Simulation summary

DFT-PBE run on tetragonal Ga3 Pt1 Y1 [I-4m2] finished: enthalpy of formation = -0.69 eV per atom
r2SCAN+rVV10 run on monoclinic Co1 Ge4 Ni1 Pd2 [Pm] (remark: doubtful: it includes the strain energy of another functional's geometry) finished: enthalpy of formation = -0.29 eV per atom
DFT-PBE run on trigonal Mo4 S2 Se3 Te3 [P3m1] (remark: doubtful: it includes the strain energy of another functional's geometry) finished: enthalpy of formation = -0.50 eV per atom
DFT-PBEsol run on Fe2Co3Pt [Cmmm] finished: enthalpy of formation = 0.00 eV per atom
PW91 run on Hf2TiMoO8 [Cm] (remark: doubtful: a missing or small moment may come from starting with too little spin, or none) finished: enthalpy of formation = -2.95 eV per atom
PBE+D3(BJ) run on Cu2InGaTe4 [I-4] finished: enthalpy of formation = -0.20 eV per atom
DFT (LDA) run on trigonal Cu4 Ga3 O8 Sc1 [P-3m1] finished: enthalpy of formation = -1.79 eV per atom
DFT-PBE run on trigonal Hf1 In2 Si2 Ta1 [P-3m1] finished: enthalpy of formation = 0.22 eV per atom
r2SCAN+rVV10 run on HfWSe2Te2 [P2/m] (remark: doubtful: it includes the strain energy of another functional's geometry) finished: enthalpy of formation = -0.57 eV per atom
DFT-PBEsol run on tetragonal O5 Sb1 Ta1 [I4mm] finished: enthalpy of formation = -1.90 eV per atom
PBE+D3(BJ) run on hexagonal S1 Se3 W2 [P-6m2], P-6m2 order with 20% unlike pairs finished: enthalpy of formation = -0.64 eV per atom
DFT-PBEsol run on orthorhombic Ga3 In1 Sb4 [Amm2] finished: enthalpy of formation = -0.09 eV per atom
DFT-r2SCAN run on SnGeS4 [Cmmm] (remark: doubtful: it includes the strain energy of another functional's geometry) finished: enthalpy of formation = -0.16 eV per atom
MACE-MPA-0+D3(BJ) (machine-learned potential) run on tetragonal Ba1 O6 Sr1 Zr2 [P4/mmm] finished: enthalpy of formation = -3.45 eV per atom
MACE-MPA-0 (machine-learned potential) run on orthorhombic As3 Cu8 Sb1 [Amm2] finished: enthalpy of formation = 0.03 eV per atom
DFT-PBE run on cubic Ag1 Cu2 Sn1 [F-43m] finished: enthalpy of formation = 0.12 eV per atom
DFT-r2SCAN run on monoclinic Al1 Ga3 N7 Sc3 [Cm] finished: enthalpy of formation = -1.18 eV per atom
PBE+D3(BJ) run on trigonal Se5 Sn3 Te1 [P3m1] finished: enthalpy of formation = -0.32 eV per atom
SevenNet-l3i5+D3(BJ) (machine-learned potential) run on monoclinic Al2 B3 Ga1 N6 [Cm] finished: enthalpy of formation = -0.87 eV per atom
PET-OMat-S (machine-learned potential) run on monoclinic Ni1 Si4 Ti2 Zr1 [Pm] finished: enthalpy of formation = -0.54 eV per atom
rSCAN run on monoclinic Mo1 Sn1 Te4 [P2/m] (remark: doubtful: it includes the strain energy of another functional's geometry) finished: enthalpy of formation = -0.09 eV per atom
revPBE+D3(BJ) run on As8Te9 [R-3m] (remark: doubtful: it includes the strain energy of another functional's geometry) finished: enthalpy of formation = 0.00 eV per atom
DFT (LDA) run on trigonal Pb2 Se3 Zn1 [P-3m1] finished: enthalpy of formation = -0.44 eV per atom
DFT-PBEsol run on tetragonal Nb1 O4 Ti1 [I41/a] finished: enthalpy of formation = -2.82 eV per atom